monoclinic calcium selenite (space group P2₁, monoclinic) | hybrid DFT (HSE06) | calculated minimum direct band gap: 5.67 eV | calculated E_gap with SO coupling: 5.52 eV